Computed values

According to r2SCAN, an Y4AuGa12(110) slab [Im-3m, cubic] has a surface energy γ of 0.98 J/m^2.
According to r2SCAN, the (001) surface of Fe2NiB [Pnma] has a surface energy γ of 2.45 J/m^2.